Compound & Symmetry & Functional & Remark & Magnetic moment per atom [μ_B/atom] \\
\hline
stannite-type copper magnesium tin selenide & - & r2SCANh & - & 0.00 \\
RaSrZr2O6 & P4/mmm, tetragonal & r2SCANh & - & 0.00 \\
Sb4O5Cl2 & P2_1/c, monoclinic & rev-vdW-DF2 & - & 0.00 \\
Pb2YSbO6 & C2/c, monoclinic & HSE & - & 0.00 \\
Y2FeAl3 & R-3m & r²SCAN & - & 0.43 \\
Ge5As2Te8 & P-3m1, trigonal & r2SCAN+D4 & - & 0.00 \\
Mn5Al & Cmmm, orthorhombic & r²SCAN & the magnetic order is undecided & 0.33 \\
Co23B6 & Fm-3m, cubic & r²SCAN & - & 1.19 \\
Ba3Sn2O7 & I4/mmm, tetragonal & r²SCAN & - & 0.00 \\
Y9Mg4Co & P6_3/mmc, hexagonal & r²SCAN & - & 0.10 \\
Sr4RuO6 & R-3c & r²SCAN & - & 0.00 \\
AgCd2GaO4 & I-42m, tetragonal & r²SCAN & - & 0.00 \\
monoclinic strontium aluminate & - & r2SCAN0 & - & 0.00 \\
ScZrCoSi2 & C2/m, monoclinic & r²SCAN & the magnetic order is undecided & 0.10 \\
zircon-type scandium phosphate & I4_1/amd, tetragonal & r2SCAN+D4 & - & 0.00 \\
BaGdCl5 & C2/c, monoclinic & r2SCAN+rVV10 & the magnetic order is undecided & 1.00 \\
La3Rh4Ge4 & Immm, orthorhombic & r²SCAN & - & 0.00 \\
sodium dititanate (Na2Ti2O5) & C2/m, monoclinic & HSE & - & 0.00 \\
Ba2Y2Zn8O13 & Cm, monoclinic & r²SCAN & - & 0.00 \\
KAlTiO4 & P31c, trigonal & r²SCAN & - & 0.00 \\
RbLuZnSe3 & Cmcm, orthorhombic & r2SCANh & - & 0.00 \\
Sc4SiTe3 & Pm-3m, cubic & r2SCAN+rVV10 & - & 0.00 \\
Pt5Se4 & I4/m, tetragonal & r²SCAN & - & 0.00 \\
La4AgTe3 & Pm-3m & r²SCAN & - & 0.18 \\